DFT results

According to r2SCAN, an ordered substitutional alloy with In occupying 1/16 of the Si sites in silicon [Fd3̄m] (neutral Si15In cell of symmetry F-43m, in shear on (111) along [11-2], other stresses relaxed) has an elastic strain energy per atom at a shear strain of 21% of 104.4 meV atom⁻¹, an elastic strain energy per atom at a shear strain of 24.5% of 136.3 meV atom⁻¹, an elastic strain energy per atom at a shear strain of 28% of 170.3 meV atom⁻¹, an elastic strain energy per atom at a shear strain of 31.5% of 206.1 meV atom⁻¹, an elastic strain energy per atom at a shear strain of 35% of 242.1 meV atom⁻¹ and an elastic strain energy per atom at a shear strain of 38.5% of 277.3 meV atom⁻¹.